tetragonal ZnScBi (P4/nmm) by MACE-MPA-0 (machine-learned potential) (remark: doubtful: it relaxed to a cell whose proportions differ from the given one's by over 8%) → lowest optical phonon at the zone centre (negative if imaginary) 54.01 cm⁻¹
monoclinic AgZn<sub>2</sub>GaSe<sub>4</sub> (Pm) by PBEsol → shear modulus (Hill average) 20.68 GPa, Young's modulus (Hill average) 55.65 GPa, Poisson's ratio (Hill average) 0.345, longitudinal speed of sound in a polycrystal 3.986 km/s, transverse speed of sound in a polycrystal 1.938 km/s, elastic Debye temperature 226.3 K
Li6H2ClF3 (Cm) by SevenNet-0 (machine-learned potential) (remark: doubtful: it relaxed to a cell whose proportions differ from the given one's by over 8%; without LO-TO splitting) → top optical phonon 1203 cm⁻¹
HoNi3B2 (P6/mmm) by MACE-MPA-0 (machine-learned potential) (remark: not the ground state) → lowest optical phonon at the zone centre (negative if imaginary) 122.5 cm⁻¹
hexagonal Y<sub>3</sub>MnAl<sub>3</sub>SiGe (P-6), spins antiparallel between neighbouring (10-11) planes by mBEEF → net moment 0.00 μB per atom
D022 VPt<sub>3</sub> (I4/mmm), uniaxially strained by -1% along [001] by r2SCAN → density of states within about 0.2 eV of the Fermi level 0.776 states/eV per atom, mean Fermi velocity 3.884 10⁵ m/s, spin polarisation near the Fermi level 44.77 %, largest spin moment on one atom 1.289 μB, energy relative to the unstrained cell 1.258 meV/atom, uniaxial stress, positive in tension -2.527 GPa [experiment: unstrained VPt3 (phase not stated): ordered moment = 1 μB (for V, 1.7 K, atomically ordered)]
tetragonal ordered MgSn<sub>0.5</sub>Si<sub>0.5</sub>N<sub>2</sub> (I-4) by PBEsol+D3 → bulk modulus 146 GPa
trigonal PbTeWO<sub>6</sub> (P3) by PBEsol → energy of formation -1.64 eV per atom
tetragonal Fe<sub>2</sub>NiPb (P4/mmm) by PET-OMat-S (machine-learned potential) → shear modulus (Hill average) 41.81 GPa, Young's modulus (Hill average) 111.1 GPa, elastic constant C11 146.2 GPa, elastic constant C12 123.2 GPa, elastic constant C13 72.14 GPa, elastic constant C33 153.9 GPa
trigonal ordered Ba<sub>0.5</sub>Sr<sub>0.5</sub>IrO<sub>3</sub> (P3m1) by r2SCAN → density of states within about 0.2 eV of the Fermi level 0.503 states/eV per atom
Mg3RuPd2InGe2 (Amm2) by HISS → calculated band gap 0.00 eV
tetragonal MnFe<sub>2</sub>MgN (P4/mmm), +1% equibiaxial strain in (001) by LDA (remark: doubtful) → volume 10.4 Å³ per atom